Calculated properties

Within TASK, hydrogen interstitial close to the amorphous HfO2/amorphous SiO2 interface (4.0 Å into the amorphous HfO2 from interface 1, bonded to 1 O at charge +2, bonded to 3 Hf at charge -1) (remark: one site in one model; shallow levels aren't counted; its depth differs with its charge) is found to have a stable charge with the Fermi level at the VBM of amorphous HfO2 of 1 e and a stable charge with the Fermi level at the CBM of amorphous HfO2 of -1 e.
Within HSE06, V_O plus 2 N replacing 2 neighboring O, near the a-HfO2/a-Al2O3 heterointerface (0.1 Å into the amorphous Al2O3 from interface 1) (remark: one site in one model; shallow levels aren't counted; the defect moves or rebonds away from this site; includes a wider rearrangement of the stack; a more oxidized form may be more stable) is found to have a stable charge with the Fermi level at the VBM of amorphous HfO2 of 6 e and a stable charge with the Fermi level at the CBM of amorphous HfO2 of -2 e.